Calculated properties

Within DFT-r2SCAN, Hf on Zr's site next to interstitial H in monoclinic ZrO2 in P21/c (charge -1) (remark: such values missed their lab check, which had only other elements) is found to have an initial-state Zr 3d BE shift vs. the perfect crystal (avg. of 2 atoms, 2.0 Å from defect center) of -0.34 eV, a Zr 3d XPS binding energy shift from the pristine host (initial-state approximation, one atom 2.6 Å away from the defect center) of -0.16 eV and a Zr 3d XPS binding energy shift from the pristine host (initial-state approximation, one atom 4.3 Å away from the defect center) of -0.30 eV. Within DFT-r2SCAN, a La-on-Hf substitution next to a Ga-on-Hf substitution in HfZrO4 (hafnium zirconate) in Pc, monoclinic (polar orthorhombic phase, Hf and Zr in alternate (001) planes, charge -2, atom: O with 1 Ga at 1.91 Å, 1 Zr at 2.04 Å and 1 La at 2.30 Å, 1.9 Å from the defect) is found to have a ground-state partial charge on oxygen from Bader analysis of -1.31 e and an O Bader charge variation ΔQ with respect to the perfect lattice of 0.02 e. the aqueous cleavage of the B-O bond of B(OH)F-OSi(OH)3 (a cluster model of borosilicate glass) by H2PO4⁻ (3 further explicit waters, etchant at 1 mol/L, associative path) was studied in LC-ωPBE-D3(BJ)/SMD//B3LYP-D4 (remark: this method missed its lab check), where its G(reactant complex) − G(separated reactants) at 25 °C equals 2.9 kJ mol⁻¹, its ΔG(INT) vs. separated reactants (adduct, 25 °C) equals -26.8 kJ mol⁻¹, its Gibbs free energy of TS2 (B–O bond cleavage with H transfer) relative to the separated reactants at 25 °C equals 19.9 kJ mol⁻¹ and its G(product complex) − G(separated reactants) at 25 °C equals -14.5 kJ mol⁻¹. Within rev-vdW-DF2, the reaction (Cp)* → cyclo[CCHCHCHCH]* + H* on Al-terminated RuAl(100) precovered with 3.7 I per nm² (surface cell area 1.07 nm²) (remark: not checked against measurements) is found to have a ΔE_rxn (species adsorbed separately) of 0.60 eV. the NbOI2-type monolayer NbOFCl oriented with F above and Cl below (antipolar form with alternate rows of cells pointing opposite ways, on the polar phase's lattice) was studied in DFT-r2SCAN (remark: not checked against measurements), where its energy relative to the polar phase equals -3.3 meV per 8-atom cell. One impact of a neutral 35 eV Ar atom on GaN(0001) with 75% of a monolayer of Cl, counted per top Ga atom (0° incidence, aimed 0.1 Å from the midpoint of the widest opening between the uppermost atoms, line of flight 0.89 Å from a Ga atom lying 0.1 Å beneath the top and 0.96 Å from a N atom lying 0.7 Å beneath the top, T_slab = 0 K, depths below the topmost host atom (negative above)) was studied in r²SCAN molecular dynamics (remark: one trajectory, not a mean), where its kinetic energy carried by the projectile 1 fs into the trajectory equals 35.03 eV, its kinetic energy carried by the projectile 6 fs into the trajectory equals 34.92 eV, its kinetic energy carried by the projectile 11 fs into the trajectory equals 34.19 eV, its kinetic energy carried by the projectile 16.1 fs into the trajectory equals 32.09 eV, its kinetic energy carried by the projectile 21.5 fs into the trajectory equals 29.09 eV and its kinetic energy carried by the projectile 27 fs into the trajectory equals 26.26 eV. monoclinic Hf0.5Zr0.5O2, space group P21/c, with La on 3.12% and P on 3.12% of cation sites (zero stress, one Hf15Zr15LaPO64 special quasirandom structure (SQS)) was studied in r²SCAN+rVV10, where its crystallographic density equals 7.729 g/cm³ and its effective polar optical phonon frequency equals 334 cm-1. Within r²SCAN+rVV10//rev-vdW-DF2, the reaction Al(CH3CH(CH2)CH3)2(acac)* → Al(CH3CH(CH2)CH3)2* + acac* on Al/Cu-terminated η2-CuAl(001) (axes b < c < a) (acac: acetylacetonate) (remark: the same calculation in rev-vdW-DF2 missed its lab check; only an estimate, as no saddle converged) is found to have a barrier height from the adsorbed reactant to the transition state of 1.59 eV and a transition-state energy referenced to the vapor-phase reactant of -0.99 eV. Within PBEsol on HSE06 geometries, Bi on Si's site next to S on Si's site in diamond cubic Si in Fd-3m (charge 0, spin 1/2, about Cs symmetry, nucleus: Si with 4 Si at 2.36 to 2.37 Å, 5.87 Å from the atom with the most spin, mean of 2 alike) (remark: probably depends on the cell's size) is found to have a spin density integrated over the atom's Voronoi cell of 0.007 electrons. the gas-phase ligand exchange MoI4 + BCl3 → MoClI3 + BCl2I was studied in CCSD(T)//ωB97X-D3(BJ) (remark: not checked against measurements), where its 298 K reaction enthalpy equals 40.7 kJ mol⁻¹. C interstitial at the (112)[1-10] symmetric tilt GB in C11b WSi2 (1 solute atom per 0.82 nm²) was studied in DFT-r2SCAN (remark: not checked against measurements), where its ΔW_sep per solute atom (Rice-Wang), solute at the most stable site of either fracture surface, negative for embrittlement equals -1.39 eV and its change in ideal work of separation per area, solute in its most stable free-surface site on either side equals -0.27 J/m². A Zn atom (with a share of the trapped electrons; neighbours O at 1.93, 1.95 and 1.98 Å; nearest metal Ga at 2.47 Å; 1.49 Å from the defect) at an O vacancy (charge 0; the missing O was bonded to 2 Ga and 1 Zn; nearest metals Zn at 1.5 Å, Ga at 1.8 Å, Ga at 2.1 Å, Zn at 3.1 Å and Zn at 3.3 Å) in amorphous phase of In-Ga-Zn-O with 1:1:2 cation stoichiometry was studied in LAK ΔSCF on r²SCAN geometries (remark: not checked against measurements; a learned potential made the glass; includes a lasting rearrangement of the glass), where its Zn 2p BE shift vs. mean Zn BE of the defect-free film equals -0.67 eV. Within HSE06 on r²SCAN geometries, Mn on B's site at the P core of the 30° Shockley partial in BP in F-43m (Burgers vector 1/6⟨112⟩, line along ⟨110⟩, glide plane (111), core structure: glide set, with its core atoms paired along the line, one defect per 12.8 Å of line) (remark: not checked against measurements) is found to have a ground-state charge of the core-segregated defect with EF at the middle of the band gap of 0.00 e, a lowest-formation-energy charge state in the bulk crystal, EF at midgap of -1 e, a core-site defect level (0/-2) above bulk Ev of 1.10 eV, a charge transition level ε(+2/0) in the bulk, relative to the VBM of 0.05 eV and a charge transition level ε(0/-1) in the bulk, relative to the VBM of 0.93 eV. A H interstitial next to a S-on-N substitution in BN (boron nitride) in F-43m, cubic (charge +1, spin 1/2, about Cs symmetry, nucleus: S with 4 B at 1.72 to 1.80 Å, part of the defect, 1.72 Å from the atom with the most spin) was studied in PBEsol on HSE06 geometries (remark: this charge is never the stable one; the isotropic part lacks core polarization), where its isotropic hyperfine parameter a for ³³S equals -8.14 MHz and its dipolar part T of the ³³S hyperfine tensor (A∥ = A_iso + 2T) equals -0.95 MHz. An In atom (bonded to 2 C and Cl, and to O of the surface) of intact adsorbed InMe2Cl on silanol-terminated SiO2 (α-cristobalite, (101) face) with 4.9 single ≡Si–OH sites per nm² (θ = 0.61 nm⁻²) was studied in r²SCAN ΔSCF on r²SCAN+rVV10 geometries (remark: not checked against measurements), where its core-level In 3d5/2 binding-energy shift (relative to In bonded to 2 C and Cl in gaseous InMe2Cl) equals -0.84 eV, its initial-state part of the In 3d5/2 shift (relative to In bonded to 2 C and Cl in gaseous InMe2Cl) equals -0.14 eV and its final-state (screening) part of the In 3d5/2 shift (relative to In bonded to 2 C and Cl in gaseous InMe2Cl) equals -0.70 eV. H abstraction from HCOOH* forming HCOO* and H* on Ir(111) functionalized with 1.9 acac per nm² (1.61 nm² cell, acac: acetylacetonate) was studied in RPBE//rev-vdW-DF2, where its barrier height from the adsorbed reactant to the transition state equals 0.21 eV and its reverse activation barrier from the separately adsorbed products equals 0.67 eV. A Zn atom (bonded to 4 O; 2.32 Å from the defect) at interstitial H (charge +1; as a hydroxyl; nearest metals Ga at 2.2 Å, Zn at 2.3 Å, Zn at 2.3 Å, Zn at 2.7 Å and Zn at 2.8 Å) in amorphous In-Ga-Zn oxide (In:Ga:Zn = 1:3:6) was studied in DFT-r2SCAN (remark: not checked against measurements; a learned potential made the glass; includes a lasting rearrangement of the glass; without the cell's charged background, about 0.2 eV higher per unit of positive charge; with the core hole its sign may differ), where its initial-state ΔBE(Zn 1s) vs. the Zn mean in the defect-free film equals -0.04 eV and its initial-state Zn 1s core-level shift (CLS) from the same atom's binding energy in the pristine structure equals 0.22 eV. Within r²SCAN+rVV10, a surface Si atom (bonded to 4 Ni and Si, and to Zr of the adsorbate; 0.2 Å above the adsorbate-free surface's top heavy atom) beside intact adsorbed ZrCp(NMe2)3 on clean NiSi(010) surface (indexed in Pnma with b as the shortest axis) (θ = 0.44 nm⁻²) (remark: the thin slab distorts; the surface is metastable, as it has a lower form; partly dissociated, with a bond stretched by over 18%) is found to have a length of the shortest silicon–nickel bond of 2.31 Å, a longest Si-Ni bond distance of 2.52 Å, a bond length d(Si-Si) of 2.54 Å and a distance from surface Si to the bonded Zr atom of the adsorbate of 3.05 Å. The (111) face of InSb (indium monoantimonide) in F-43m, cubic (18.9 Å slab with stepped termination, surface cell a = 9.27 Å, b = 9.27 Å, γ = 60°, one of its two surfaces, outermost In site) was studied in DFT-r2SCAN (remark: may depend on the slab's thickness), where its q_Bader (lower of 2 distinct values) equals 0.44 e, its q_Bader (higher of 2 distinct values) equals 0.49 e, its d_min(In–Sb), lower of 2 distinct values equals 2.799 Å and its distance from indium to the closest antimony atom (greater of 2 distinct values) equals 2.939 Å. Within DFT-PBEsol, Ge randomly substituted for Al in CuAl2 (copper dialuminide) in I4/mcm, tetragonal (defect-to-lattice-site ratio 6.2:100, corresponding to 9% of the aluminum positions) is found to have a N(EF) of 0.31 states/(eV atom). Within HSE06 on r²SCAN+rVV10 geometries, zinc-blende-type ZnS alloyed with Mg at a cation fraction of 8.33% (zero stress, one Zn44Mg4S48 special quasirandom structure (SQS)) (remark: not checked against measurements) is found to have a highest occupied level relative to that of the wurtzite phase, aligned at the anions of -0.01 eV and a conduction band edge position relative to the wurtzite conduction band edge, aligned at the anions of -0.08 eV. A Mg-on-Al substitution next to a C-on-Al substitution in alpha-aluminum(III) oxide in R-3c, rhombohedral (charge state +3, total spin 3/2, approximate point group C1) was studied in DD-PBE0 on HSE06 geometries (remark: the ground state is unsure), where its spin population summed over all Al atoms equals -0.07 electrons, its spin population summed over all C atoms equals 0.00 electrons, its spin population summed over all Mg atoms equals 0.00 electrons and its spin population summed over all O atoms equals 3.06 electrons. Within transition-state theory on r²SCAN+rVV10, the reaction N-ZrCl3* + NH3 + NH3 → N-ZrCl2(NH2)* + NH3·HCl (co-reactant's ligand exchange; following N-H* + ZrCl4 → N-ZrCl3* + HCl; the grafted Zr is bonded to one N and three NH2 of the surface) on β-Si3N4(0001), surface coverage 6.0 NH2 nm⁻² and 6.0 NH nm⁻² (1.50 nm² surface cell) (remark: this method missed its lab check on barriers; the products lie above the transition state) is found to have a log₁₀ of the first-order rate constant for reaction from the adsorbed state, in s⁻¹, at 100 °C of 1.6, a log₁₀ of the first-order rate constant for reaction from the adsorbed state, in s⁻¹, at 200 °C of 3.4, a log₁₀ of the first-order rate constant for reaction from the adsorbed state, in s⁻¹, at 300 °C of 4.6 and a log₁₀ of the first-order rate constant for reaction from the adsorbed state, in s⁻¹, at 400 °C of 5.4. Within DFT-r2SCAN, a Sc-on-Al substitution in Al7BN8 in Cm, monoclinic (atomically ordered alloy, substitution at the 4b Wyckoff site, 4 neighbouring N atoms, average site–N distance 1.90 Å) (remark: this charge state isn't settled; may be far off, from a poor partition) is found to have a Bader charge on Sc for defect charge state q = +3 of 1.88 e.